Crystal, Space group, System, Functional, Remark, Result
nickel monosilicide, Pnma, "Brᵢ center, preferred site: substitutional Br_Si with a Si_Ni antisite and an off-lattice Ni, nearest neighbours of Br: 6 Ni, 3 Si", r2SCAN, -, minimum Br-Ni distance 2.41 Å; minimum Br-Si distance 2.70 Å; Br–vacancy distance (vacancy on the nearest ideal Si site) 0.12 Å
a-In-Ga-O (cation ratio In:Ga = 1:2), -, "Ga atom (bonded to 4 O; 3.66 Å from the defect) at an O vacancy holding one H (charge -1; as H on metal; the missing O was bonded to 1 In and 2 Ga; nearest metals Ga at 1.7 Å, Ga at 1.9 Å, In at 2.2 Å, In at 3.2 Å and Ga at 3.5 Å)", HSE06 on r2SCAN geometries, "such values missed their lab check; a learned potential made the glass; the structure isn't a minimum in HSE06; metals trap two of the electrons, and in HSE06 such forms are almost never as stable as charge +1", gallium-71 quadrupolar coupling C_Q -10.2 MHz
amorphous Ga₂O₃ (a-Ga₂O₃), -, "Ga atom (with a share of the trapped electrons; neighbours O at 1.88, 1.90 and 1.94 Å; nearest metal Ga at 2.37 Å; 1.02 Å from the defect) at an O vacancy with one H 3.0 Å away (charge -1; as H on metal; the missing O was bonded to 3 Ga; the metals nearest to the vacant site are Ga at 1.0 Å, Ga at 1.8 Å, Ga at 2.5 Å, Ga at 3.0 Å and Ga at 3.2 Å)", r2SCAN, "not checked against measurements; a learned potential made the glass; metals trap two of the electrons; includes a lasting rearrangement of the glass; without the cell's charged background, about 0.2 eV higher per unit of positive charge; with the core hole its sign may differ", "Ga 1s binding energy shift in the initial-state approximation, relative to the Ga mean in the pristine film -0.07 eV; initial-state gallium 1s core-electron binding energy minus that of the same atom without the defect -0.21 eV"
hydrogen atom adsorbed on the Si termination of ZrSi₂(021), -, "axes c < a < b, the most weakly bound atom of an adsorbed layer of 9.8 H atoms/nm² (6 per cell), with the others left on the surface, most stable site", rev-vdW-DF2, -, H height above the topmost atoms of the clean surface 1.72 Å; nearest-neighbor H–Si distance 1.51 Å; distance between H and its nearest H neighbour in the adsorbed layer 2.33 Å; net charge on hydrogen (Bader partitioning) -0.58 e
CH₂CH₂NCH₂(a) → CH₂CHNCH₂(a) + H(a) on the Al-terminated (101̄1) face of Ni₂Al₃, -, -, harmonic transition-state theory on optB88-vdW//rev-vdW-DF2, the same calculation in rev-vdW-DF2 missed its lab check on barriers, "base-10 logarithm of the forward reaction rate constant in s⁻¹ at 200 °C 9.9; base-10 logarithm of the forward reaction rate constant in s⁻¹ at 300 °C 10.4; base-10 logarithm of the forward reaction rate constant in s⁻¹ at 400 °C 10.8; log10 of the site-normalized backward rate constant in s⁻¹ at unit coverages, 300 °C 6.3"
Mg_4 on hydroxylated α-Al₂O₃(0001) (15.3 bridging OH nm⁻²), -, "most favorable adsorption geometry found, cluster unreacted with the surface", PBEsol, the same calculation in r2SCAN+rVV10 missed its lab check; may include a change of the surface itself, cluster binding energy per atom vs. separated adatoms on the surface (positive = bound) 0.42 eV; energy cost of splitting off one atom as an isolated adatom 0.76 eV; formation energy per metal atom (reference: bulk metal) 0.88 eV; binding energy per atom relative to free atoms (positive = bound) 0.84 eV; energy cost of dividing into two surface-bound clusters with 2 and 2 atoms 1.56 eV
amorphous In-Ga oxide (In:Ga = 1:1), -, "O atom (bonded to 2 In and 1 Ga at 1.86 to 2.19 Å), defect-free, quenched sample 6", LAK on r2SCAN geometries, such values missed their lab check; a learned potential made the glass, ¹⁷O quadrupolar coupling constant C_Q 3.62 MHz
"In-Ga-Zn oxide (amorphous, 1:2:1 metal atomic ratio)", -, "Ga atom (bonded to 5 O; 3.08 Å from the defect) at interstitial H (charge -1; as a hydroxyl; nearest metals Ga at 2.5 Å, In at 2.7 Å, In at 3.0 Å, Ga at 3.1 Å and Zn at 3.1 Å)", r2SCAN, "not checked against measurements; a learned potential made the glass; it may ionize in a larger cell; metals trap two of the electrons, and in HSE06 such forms are almost never as stable as charge +1; without the cell's charged background, about 0.2 eV higher per unit of positive charge; with the core hole its sign may differ", "Ga 1s binding energy shift in the initial-state approximation, relative to the Ga mean in the pristine film -0.09 eV; initial-state gallium 1s core-electron binding energy minus that of the same atom without the defect -0.01 eV"
TiAl₂, Cmmm, "Nᵢ–V_Al center, vacant Al 2b position, lattice parameter a < b", PBEsol + defect scattering theory, not checked against measurements, orientationally averaged specific residual resistivity (dilute limit) 23.0 μΩ cm per at.%
unsupported (0001) nanosheet of 6 cation layers taken from the wurtzite polymorph of AlN (P6_3mc), -, "NH₂⁻/H⁺ adsorbed on the positive/negative polar surface, 1 of each per 2×2 supercell of area 33 Å²", r2SCAN on r2SCAN+rVV10 geometries, "not checked against measurements; unsure, as the film's gap is nearly or fully closed in r2SCAN+rVV10; without spin, though a triplet is lower in r2SCAN+rVV10; includes the effect of the field from its faces' net charge; the bare film is only metastable; it may have no barrier to the lower form; only metastable", "NH₃ uptake energy of the bare film, normalised to the number of charge pairs placed on its faces (negative if favourable) -5.321 eV"
HCOOH* dissociation to COOH* + H* on CH₂CHCH₂/Rh(211) with 2.8 CH₂CHCH₂ species/nm², -, A = 1.07 nm², harmonic transition-state theory on RPBE//rev-vdW-DF2, "the layer rearranges into a higher form than its reference, and a lower one may exist", "log10 of the site-normalized backward rate constant in s⁻¹ at unit coverages, 300 °C 4.7"
platinum dialuminide, Fm3̄m, "CaF2 structure, [111] tensile test at a constant negative hydrostatic pressure of magnitude 2 GPa, other stresses relaxed, stress and strain zeroed at that pressure", r2SCAN, not checked against measurements; approximate; only a few wavevectors were tested, "ideal strength (true stress, limited by phonon instability) 14.5 GPa; critical engineering tensile strain εc for the first lattice instability 17.2 %"
ZrB2, P6/mmm, "Mg migration by the vacancy mechanism, on Zr's site, paired with a vacancy of Zr, rich limits set by the pure elements or spontaneous vacancies, ignoring other compounds", r2SCAN, this method missed its lab check; may not be converged with the cell's size; diffusion in real samples may be far faster, "activation energy of diffusion with equilibrium vacancies, Zr-rich 10.78 eV; activation energy of diffusion with equilibrium vacancies, B-rich 7.58 eV"
tantalum diboride, P6/mmm, "Cl bound to the B vacancy, Cl coordinated by 1 B", r2SCAN, "the real crystal is probably full of vacancies, unlike this ideal one", "lowest of the three local vibrational mode energies of Cl (host atoms fixed) 24 meV; Cl LVM energy (middle of 3 modes, fixed host) 26 meV; highest vibrational mode energy ħω of Cl (host atoms fixed) 59 meV"
iridium dioxide, P4₂/mnm, "vacancy-assisted lithium migration, Ir-site substitutional–vacancy pair, vacancy also on the Ir site", r2SCAN, a structure wasn't relaxed in its final electronic state, Bader charge on Li at the saddle point 0.90 e; Li magnetic moment at the saddle point 0 Bohr magnetons; transition-state relaxation volume 0.2 Å^3; shortest Li–O separation in the transition-state geometry 1.86 Å
beta-silicon nitride, -, "Hf_Si–Oᵢ center, charge state -1, total spin 1/2, approximate point group C1", r2SCAN on HSE06 geometries, this charge is never the stable one, total spin-up minus spin-down population of the Hf atoms -0.01 electrons; total spin-up minus spin-down population of the N atoms 0.55 electrons; total spin-up minus spin-down population of the O atoms 0.47 electrons; total spin-up minus spin-down population of the Si atoms 0.00 electrons